Calculated properties

formula  symmetry  system  method  result
Ga4Al4P3As5  Pm  [010] axis strained uniaxially by +0.8%  GFN1-xTB (tight binding)  total energy per atom referenced to zero strain 0.403 meV per atom; uniaxial normal stress (compression negative) 0.716 GPa
NaScTe2  I4/mcm  P = 1 GPa  PBE+D3(BJ)  reciprocal of the direction-averaged inverse hole effective mass 0.507 m₀